DFT results

BaZn2Si2O7(111) surface (Cmcm), Ba-terminated, with 2 O beneath, from the bulk band edges; r²SCAN; electron affinity (EA): 1.73 eV
Sr4Nb2O9 (P63/m), (10-10) surface, ending in 2 Sr (out of Sr2Nb2) over 2 O, O, O, 2 Nb (out of Sr2Nb2) and 2 O, from the bulk band edges; r²SCAN; electron affinity (EA): -0.14 eV
AgHfF5 (Immm), (001) surface, ending in F over AgHfF3, from the bulk band edges; HSE06; electron affinity (EA): 3.62 eV
KAuS5(010) surface (Ibam), terminated by half a plane of K, with AuS2 beneath, from the bulk band edges; HSE06; electron affinity (EA): 2.25 eV
vanadium(IV) oxide(001) surface (P4/ncc), VO2-terminated, with VO2 beneath, from the bulk band edges; r²SCAN+U; electron affinity (EA): 4.48 eV
angelellite (Fe4O3(AsO4)2) (P-1), (001) surface, ending in O over FeO, from the bulk band edges; r²SCAN+U; electron affinity (EA): 4.53 eV
CdZn2O3(010) surface (Cc), CdZnO-terminated, with O beneath, from the bulk band edges; r²SCAN; electron affinity (EA): 5.20 eV
In2TeSe4(110) surface (I4/m), terminated by half a plane of Te, with Se beneath, from the bulk band edges; HSE06; electron affinity (EA): 3.91 eV
Pb(OH)Cl (Pnma), (001) surface, ending in Cl over H, from the bulk band edges; r²SCAN; electron affinity (EA): 2.55 eV
Gd5V2O12 (C2), (100) surface, ending in 2 Gd over 4 O, from the bulk band edges; r²SCAN+U; electron affinity (EA): 1.70 eV
Ag2SiS3(110) surface (Cmc2_1), terminated by 2 S, with Si beneath, from the bulk band edges; r²SCAN; electron affinity (EA): 4.20 eV
La(CN2)F(010) surface (Cmcm), F-terminated, with La, 2 N and 2 C beneath, from the bulk band edges; r²SCAN; electron affinity (EA): 3.15 eV
Rb2Pb4O7(001) surface (P-1), terminated by 2 O, with Pb2O beneath, from the bulk band edges; HSE06; electron affinity (EA): 3.74 eV
AgInP2O7 (P21/c), (001) surface, ending in half a plane of In over Ag, O, 2 O, 2 O, O, O, P, P, P, P, O, O, 2 O, 2 O, O, Ag, 2 In and Ag, from the bulk band edges; HSE06; electron affinity (EA): 4.25 eV
Ba6Mg7F26(001) surface (Immm), Mg-terminated, with 4 F and 3 Ba beneath, from the bulk band edges; HSE06; electron affinity (EA): 0.03 eV
Cs2YbCl4(110) surface (I4/mmm), terminated by half a plane of Cl, with Cs2YbCl2 beneath, from the bulk band edges; r²SCAN+rVV10; electron affinity (EA): 2.36 eV